Task: estimate the RPBE//r²SCAN+rVV10 result for the etch step (*Si)2(*SiH)SiH + H2(g) → (*Si)(*SiH)SiH2 + *SiH (H2 breaking the Si-Si back bond) on Si(100)-(2×1):H with one H on each dimer atom (1.18 nm² surface cell) (remark: not checked against measurements).
Answer: adsorption energy E_ads prior to reaction, with negative values for exothermic adsorption 0.07 eV and reaction energy relative to the separated reactants 0.80 eV

Task: estimate the r²SCAN+rVV10 result for the etch step (*O)SiF3 + FNO(g) → *ONO + SiF4(g) (FNO breaking the last Si-O back bond; once the site has reacted with 1 HF) on (0001) face of alpha-quartz SiO₂ bearing 9.7 fluorine atoms per square nanometer (1.44 nm² surface cell) (remark: not checked against measurements).
Answer: adsorption energy ΔE_ads of the unreacted species (more negative = more strongly bound) -0.27 eV, ΣE(isolated products) − ΣE(isolated reactants) -0.11 eV, E(adsorbed products) − E(separated reactants) -0.47 eV and desorption energy E_des of the volatile product 0.36 eV